Simulation summary

When a Ga atom (with a share of the trapped electrons; neighbours O at 1.86, 1.94 and 1.95 Å; nearest metal Ga at 2.53 Å; 1.42 Å from the defect) at an O vacancy with one H 2.6 Å away (charge -1; as H on metal; the missing O was bonded to 3 Ga; the metals nearest to the vacant site are Ga at 1.4 Å, Ga at 1.6 Å, Ga at 2.2 Å, Ga at 3.4 Å and Zn at 3.4 Å) in amorphous ternary oxide containing gallium and zinc in a mole ratio of 2 to 1 is calculated with r²SCAN ΔSCF (remark: not checked against measurements; a learned potential made the glass; metals trap two of the electrons; without the cell's charged background, about 0.2 eV higher per unit of positive charge), the Ga 2p core-level binding energy shift relative to the Ga average in the defect-free film is -0.50 eV.